First-principles data

Calculations on Sc2InN3 in Immm (external pressure of 5 GPa) with r2SCAN yield a first-shell Sc bond distance (max.) of 2.267 Å and a ΔV/V of -2.324 %.
With r2SCAN, we obtain for monoclinic wolframite ScNbO4 (+2% (001) biaxial strain) a first-shell Sc bond distance (max.) of 2.246 Å and a strain perpendicular to the (001) plane of -1.686 %.
With r2SCAN, we obtain for thortveitite-type Sc2Ge2O7 in C2/m (+3% (100) biaxial strain) a first-shell Sc bond distance (max.) of 2.184 Å and a strain perpendicular to the (100) plane of -3.057 %.
Calculations on ScAg3As2O8 in C2/m (uniaxially strained by +2% along [010]) with r2SCAN yield a first-shell Sc bond distance (max.) of 2.130 Å and a mean transverse normal strain of -0.508 %.
With HSE06, we obtain for wolframite-type ScTaO4 (-0.75% (010) biaxial strain) a first-shell Sc bond distance (max.) of 2.174 Å and a strain perpendicular to the (010) plane of 0.750 %.
With r2SCAN, we obtain for Sc3InN4 in Pmmm a first-shell Sc bond distance (max.) of 2.280 Å.
With r2SCAN, we obtain for YSc2InN4 in Pmm2 (+1% (010) biaxial strain) a first-shell Sc bond distance (max.) of 2.315 Å and a strain perpendicular to the (010) plane of -0.674 %.
With r2SCAN, we obtain for thortveitite (Sc2Si2O7) in C2/m (external pressure of 3 GPa) a first-shell Sc bond distance (max.) of 2.177 Å and a ΔV/V of -1.702 %.